- gaseous NiI, name: nickel monoiodide: PBE0-D3(BJ)//ωB97X-D3(BJ) (remark: not checked against measurements; the double hybrid and the other functionals disagree; a ground state's spin is unsure) adiabatic electron affinity (EA_a) 1.44 eV
- gas-phase dissociative ionization e⁻ + GaHEt2 → GaEt2⁺ + H + 2 e⁻: PBE0-D3(BJ)//ωB97X-D3(BJ) (remark: not checked against measurements) thermodynamic threshold energy at 0 K 9.01 eV
- IrSi(011) slab with one F atom substituted at the Ir site 3.5 Å below its Si-terminated surface, c > a > b cell setting, F does not stay on the site when relaxed: rev-vdW-DF2 F z-coordinate relative to the top atoms of the clean slab (positive towards vacuum) -3.82 Å, F displacement from the ideal lattice site 1.35 Å, closest fluorine–silicon contact distance 1.77 Å, closest fluorine–iridium contact distance 2.18 Å, Bader charge of the fluorine atom -0.85 e, greatest distance moved by a host atom 0.66 Å
- amorphous-phase Zn2SiO4, reaction Si-O + HF → Si-F + H-O of one molecule with one Si-O bond, at one 1.65 Å bond picked for a low product, with the attacked Si bonded to 4 O, and the leaving O to 1 Si and 2 Zn at angles of 119° and 123° to the bond, in the product: r²SCAN+rVV10 (remark: a learned potential made the glass; other bonds change too; the molecule splits at another bond first) attacked-Si Bader charge 3.23 e, QTAIM charge of the leaving O atom -1.23 e, AIM charge on the fluorine atom from the reactant molecule -0.88 e, Bader charge on the transferred H atom 0.60 e
- SiH2(NHtBu)2 adsorbed on amorphous HfO2 with 6.7 OH per nm², coverage 0.42 × 10¹⁴ cm⁻², molecular state: r²SCAN+rVV10 (remark: one small patch, and a learned potential made the glass) adsorption-induced deformation energy of the surface 0.65 eV, E_def(adsorbate) 0.25 eV, ΔE_int of the deformed adsorbate and slab -2.25 eV, ΔEc,nl on adsorption (nonlocal dispersion term) -0.83 eV
- SiO2(101) (α-cristobalite, 4.9 NH2/nm²), reaction NH2* + aniline → NHPh* + NH3 (surface group's replacement), simulation box cross-sectional area: 1.63 nm2: rev-vdW-DF2//r²SCAN+rVV10 (remark: not checked against measurements; the surface is metastable, as it has a lower form) transition-state energy above the adsorbed reactants 1.47 eV, ΔETS (vs. separated reactants) 0.79 eV, activation barrier for the reverse reaction, starting from the adsorbed products 1.43 eV, overall energy barrier including desorption (largest rise from any state to a subsequent one) 1.47 eV
- the reaction Ta(NH)I2* + H* → Ta(NH)I* + HI* on N-terminated ε-TaN(10-11): harmonic transition-state theory on RPBE//rev-vdW-DF2 (remark: no saddle, and the path may rise further) log10 k_fwd (s⁻¹ per site, unit coverages) at 200 °C -15.7, log10 k_fwd (s⁻¹ per site, unit coverages) at 300 °C -10.8, log10 k_fwd (s⁻¹ per site, unit coverages) at 400 °C -7.3, log10 of the reverse rate coefficient in s⁻¹ per surface site at 300 °C, for unit coverages of the reacting species 7.8
- Ru(0001) with one hcp-bound O atom per four top-layer Ru atoms (2×2 periodicity), intact adsorbed ZrCp(NMe2)3, surface concentration Γ = 0.99 nm⁻²: r²SCAN on r²SCAN+rVV10 geometries work function Φ of the adsorbate/substrate system 3.78 eV
- B-substituted wurtzite AlN (2.08% cation-site substitution), zero stress, one Al47BN48 special quasirandom structure (SQS), single-domain: DFT (PBEsol) (remark: not checked against measurements) piezoelectric constant e33 1.57 C/m², piezoelectric constant e31 -0.63 C/m², piezoelectric constant e15 -0.33 C/m², effective piezoelectric stress coefficient e31,f of a clamped film -1.10 C/m²
- SiMe3(OMe) adsorbed on bare Ir(111), coverage 0.98 × 10¹⁴ cm⁻², molecular state: r²SCAN+rVV10 adsorption-induced deformation energy of the surface 0.05 eV, E_def(adsorbate) 0.18 eV, ΔE_int of the deformed adsorbate and slab -1.12 eV, ΔEc,nl on adsorption (nonlocal dispersion term) -0.62 eV
- the reaction Al(CH3)2ClF* → Al(CH3)ClF* + CH3* on Al-terminated Al3Ta(110): harmonic transition-state theory on rev-vdW-DF2 (remark: this method missed its lab check on barriers) decadic logarithm of the forward rate coefficient in s⁻¹ at 200 °C 2.2, decadic logarithm of the forward rate coefficient in s⁻¹ at 300 °C 3.8, decadic logarithm of the forward rate coefficient in s⁻¹ at 400 °C 5.0, log10 of the reverse rate coefficient in s⁻¹ per surface site at 300 °C, for unit coverages of the reacting species 1.6
- amorphous In-Ga-Zn oxide (In:Ga:Zn = 1:3:6), O atom (bonded to 2 Ga and 2 Zn; 3.01 Å from the defect) at an O vacancy holding one H (charge -1; as H on metal; the missing O was bonded to 1 In and 2 Zn; nearest metals Zn at 1.8 Å, In at 2.1 Å, Zn at 2.8 Å, Zn at 2.8 Å and Zn at 3.0 Å): HSE06 on r²SCAN geometries (remark: such values missed their lab check; a learned potential made the glass; it may ionize in a larger cell; metals trap two of the electrons, and in HSE06 such forms are almost never as stable as charge +1) ¹⁷O quadrupolar coupling constant C_Q 2.04 MHz
- gas-phase ion-pair formation e⁻ + HfI(NMe2)2 → HfI(NMe2)⁺ + NMe2⁻ + e⁻: B2GP-PLYP-D3(BJ)//ωB97X-D3(BJ) (remark: not checked against measurements) thermodynamic threshold energy at 0 K 9.91 eV
- wurtzite AlN (P63mc), Mg on Al's site, in its lowest form at each charge: DD-r²SCAN (remark: not checked against measurements) lowest principal value of the force dipole tensor at defect charge q = 0 (positive when it dilates the crystal) 3.3 eV, intermediate eigenvalue of the elastic dipole tensor in charge state 0 (positive for lattice expansion) 10.0 eV, largest eigenvalue of the defect force-dipole tensor at charge 0 (positive when the defect expands the lattice) 10.0 eV
- net ALD reaction MoF6(g) + 7/6 Si3H8(g) → MoSi2(s) + 14/3 H2(g) + 3/2 SiF4(g): r²SCAN+rVV10//rev-vdW-DF2 (remark: this method missed its lab check, putting depositions too far uphill) reaction energy without zero-point or thermal corrections -8.82 eV, ΔG_rxn (200 °C, each gas at 1 bar) -10.76 eV, ΔG_rxn (300 °C, each gas at 1 bar) -11.12 eV, ΔG_rxn (400 °C, each gas at 1 bar) -11.49 eV
- hexagonal wurtzite GaN containing scandium on 33.3% of cation sites, arranged as whole columns along [0001], relaxed lattice, Ga32Sc16N48 simulation cell, single ferroelectric domain: DFT (PBEsol) (remark: not checked against measurements) piezoelectric constant e33 1.56 C/m², piezoelectric constant e31 -0.50 C/m², piezoelectric constant e15 -0.27 C/m², effective piezoelectric stress coefficient e31,f of a clamped film -1.27 C/m²